Computed values

According to LAK on r2SCAN geometries, an O atom (bonded to 1 In, 1 Ga and 2 Zn; 2.94 Å from the defect) at an O vacancy holding two H (charge +2; as one H on metal and a hydroxyl; the missing O was bonded to 3 In; nearest metals In at 2.0 Å, In at 2.2 Å, In at 2.2 Å, Ga at 3.0 Å and Zn at 3.1 Å) in amorphous In-Ga-Zn oxide (In:Ga:Zn = 4:2:3) (remark: such values missed their lab check; a learned potential made the glass) has a ¹⁷O NMR quadrupolar coupling parameter C_Q of 2.91 MHz.
At the harmonic transition-state theory on RPBE//rev-vdW-DF2 level, the reaction Rh(cod)* + O* → Rh(cyclo[CH2CH2CHCHCH2CHCHCH])* + OH* on Rh(111) (cod: 1,5-cyclooctadiene) shows a log10 of the forward rate constant in s⁻¹ at 200 °C, per site at unit coverages of -0.9, a log10 of the forward rate constant in s⁻¹ at 300 °C, per site at unit coverages of 1.6, a log10 of the forward rate constant in s⁻¹ at 400 °C, per site at unit coverages of 3.3 and a log10 of the reverse rate constant in s⁻¹ at 300 °C, per site at unit coverages of 5.3.
According to ωB97M-V//ωB97X-D3(BJ), the gas-phase abstraction WH2Cp2 + CH3 → WHCp2 + CH4 (remark: this method missed its lab check on activation energies; strong spin-orbit coupling is left out) has a H(TS) − H(separated reactants) at 298 K on the doublet (S = 1/2) surface of 9.2 kJ/mol.
According to DFT-r2SCAN, an O atom (bonded to 1 In and 2 Ga; 2.90 Å from the defect) at an O vacancy holding one H (charge -1; as H on metal; the missing O was bonded to 3 In and 1 Ga; nearest metals Ga at 1.9 Å, In at 2.6 Å, In at 2.7 Å, In at 3.1 Å and Ga at 3.2 Å) in low-density amorphous structure of InGaZnO₄ at 5.53 grams per cubic centimetre (remark: not checked against measurements; a learned potential made the glass; metals trap two of the electrons, and in HSE06 such forms are almost never as stable as charge +1; includes a lasting rearrangement of the glass; without the cell's charged background, about 0.2 eV higher per unit of positive charge; with the core hole its sign may differ) has an initial-state O 1s core-level shift (CLS) from the mean O binding energy in the defect-free film of -0.15 eV and an O 1s BE shift (initial state only, same atom, defective minus pristine) of 0.07 eV.
At the rev-vdW-DF2 level, the reaction MoO2(CH3)Cl* → MoO2Cl* + CH3* on Mo(111) shows a stretched Mo-C bond length in the TS geometry (bond breaking) of 2.83 Å, a ν_imag of the transition state (magnitude, slab frozen) of 153 cm⁻¹, a q_Bader(ads) at the TS of -2.24 e and an E_ZPE(TS) − E_ZPE(IS) of -0.01 eV.
At the r2SCAN on r2SCAN+rVV10 geometries level, an N atom (in C8H23N4Zr; bonded to 2 C and Zr) of reacted Zr(NMe2)4 (split into C8H23N4Zr (on W) and H (on W)) on bare W(110) surface (coverage = 0.88/nm2) (remark: other products may be lower; the hole is probably overscreened in this small cell; a charge-transfer final state, so the main line may lie higher) shows a q_Bader(N) with the core hole (hole charge included) of -1.20 e and a change in adsorbate Bader electron population from the ground state to the core-hole state (overestimates electron transfer) of 0.80.
According to DFT-r2SCAN, a Ga atom (bonded to 6 O at 1.92 to 2.27 Å) in amorphous In-Ga-Zn oxide (In:Ga:Zn = 10:1:1) (defect-free, quenched sample 3) (remark: such values missed their lab check; a learned potential made the glass) has a ⁷¹Ga quadrupole coupling constant (C_Q) of 18.8 MHz and a quadrupolar asymmetry of 0.29.
According to LDA on r2SCAN geometries, slip by 1/3[-12-10] on (10-10) in InN in P63mc (between atomic planes 1.02 Å apart, between its closer planes) (remark: not checked against measurements) has an unstable SFE with out-of-plane relaxation only of 2390 mJ/m².